Simulation summary

rutile GeO$_2$ (P42/mnm) containing 7.5×10²⁰ cm⁻³ substitutional Zr on Ge sites (2.08% site fraction), neutral dopants in a periodic supercell, undoped r2SCAN lattice parameters, without SOC / DFT (r2SCAN) (remark: not checked against measurements) / mean energy of the third-lowest Zr d level in the conduction band (above the valence band edge) 5.54 eV / bottom of the third-lowest Zr d level in the conduction band (above the valence band edge) 5.41 eV / top of the third-lowest Zr d level in the conduction band (above the valence band edge) 5.74 eV / filling of the third-lowest Zr d level in the conduction band 0.0 % / share on Zr of the third-lowest Zr d level in the conduction band 68 %